## orthorhombic MgB12C2, interstitial hydrogen
r²SCAN results
E_bind (single H interstitial): -1.12 eV
excess volume of the cell with one added H atom over the pristine cell: 9.3 Å3
net cell magnetic moment change ΔM for one added H atom: 0.99 μ_B

## trigonal In1 Mg5 Sb4 (P-3m1, trigonal), interstitial hydrogen
MS2 results
remark: in a cell of 30 atoms
E_bind (single H interstitial): -0.57 eV
excess volume of the cell with one added H atom over the pristine cell: 11.7 Å3

## hexagonal Al9 Co2 Sr1 (P6/mmm, hexagonal), interstitial hydrogen
r²SCAN results
E_bind (single H interstitial): -0.15 eV
excess volume of the cell with one added H atom over the pristine cell: 2.9 Å3
net cell magnetic moment change ΔM for one added H atom: 0.00 μ_B

## tetragonal B2 Co1 Ir4 Si1 Zn2 (P4/mbm, tetragonal), interstitial hydrogen
r²SCAN results
E_bind (single H interstitial): -0.85 eV
excess volume of the cell with one added H atom over the pristine cell: 3.4 Å3
net cell magnetic moment change ΔM for one added H atom: 0.02 μ_B

## tetragonal Al1 Be1 Ga1 N4 Si1 (I-4, tetragonal), interstitial hydrogen
r²SCAN results
E_bind (single H interstitial): -2.97 eV
excess volume of the cell with one added H atom over the pristine cell: 6.0 Å3
net cell magnetic moment change ΔM for one added H atom: 1 μ_B

## tetragonal Ni2 Pd4 Pt3 (I4/mmm, tetragonal), interstitial hydrogen
r²SCAN results
E_bind (single H interstitial): 0.08 eV
excess volume of the cell with one added H atom over the pristine cell: 3.7 Å3
net cell magnetic moment change ΔM for one added H atom: -1.2 μ_B
decrease in total magnetic moment on adding one H atom: 1.20 μ_B

## trigonal Pd1 Sn4 (P3_121, trigonal), interstitial hydrogen
r²SCAN results
E_bind (single H interstitial): -0.76 eV
excess volume of the cell with one added H atom over the pristine cell: 7.2 Å3
net cell magnetic moment change ΔM for one added H atom: 0.00 μ_B

## cubic Mg3 N1 Sn1 (Pm-3m, cubic), interstitial hydrogen
r²SCAN results
E_bind (single H interstitial): -0.36 eV
excess volume of the cell with one added H atom over the pristine cell: 9.1 Å3
net cell magnetic moment change ΔM for one added H atom: 0.00 μ_B

## rhombohedral Al7 Au3 Ca1 (R-3c, rhombohedral), interstitial hydrogen
r²SCAN results
E_bind (single H interstitial): -0.17 eV
excess volume of the cell with one added H atom over the pristine cell: 0.2 Å3
net cell magnetic moment change ΔM for one added H atom: 0.00 μ_B

## orthorhombic Be3 Ir5 Si2 (P2_12_12_1, orthorhombic), interstitial hydrogen
r²SCAN results
E_bind (single H interstitial): -0.62 eV
excess volume of the cell with one added H atom over the pristine cell: 3.4 Å3
net cell magnetic moment change ΔM for one added H atom: 0.00 μ_B

## half-Heusler titanium cobalt antimonide, interstitial hydrogen
r²SCAN results
E_bind (single H interstitial): -1.30 eV
excess volume of the cell with one added H atom over the pristine cell: 3.6 Å3
net cell magnetic moment change ΔM for one added H atom: 0.79 μ_B

## monoclinic Li2 Sn1 Te3 (C2/m, monoclinic), interstitial hydrogen
r2SCAN+rVV10 results
E_bind (single H interstitial): -0.28 eV
excess volume of the cell with one added H atom over the pristine cell: 1.7 Å3
net cell magnetic moment change ΔM for one added H atom: 0.00 μ_B

## rhombohedral Bi3 In4 Te7 (R-3m, rhombohedral), interstitial hydrogen
r2SCAN+rVV10 results
E_bind (single H interstitial): -0.67 eV
excess volume of the cell with one added H atom over the pristine cell: 19.3 Å3
net cell magnetic moment change ΔM for one added H atom: 0.00 μ_B

## zinc telluride, interstitial hydrogen
r2SCAN+rVV10 results
E_bind (single H interstitial): -1.95 eV
excess volume of the cell with one added H atom over the pristine cell: 4.3 Å3
net cell magnetic moment change ΔM for one added H atom: 0.00 μ_B

## cubic Ca1 Ni4 Yb1 (F-43m, cubic), interstitial hydrogen
r²SCAN results
E_bind (single H interstitial): 0.32 eV
excess volume of the cell with one added H atom over the pristine cell: 5.7 Å3
net cell magnetic moment change ΔM for one added H atom: 0.39 μ_B

## cubic Ni2 Sc3 Zn1 (Fd-3m, cubic), interstitial hydrogen
r²SCAN results
E_bind (single H interstitial): 1.06 eV
excess volume of the cell with one added H atom over the pristine cell: -0.1 Å3
net cell magnetic moment change ΔM for one added H atom: 0.00 μ_B